First-principles data

r²SCAN+U gives cubic nickel orthotitanate (Ni2TiO4) (No. 227) a G-modulus of 75 GPa and a modulus of elasticity of 199 GPa.
DFT-PBEsol predicts that Hg3Se2S (Imm2) has a G-modulus of 15 GPa and a modulus of elasticity of 40 GPa.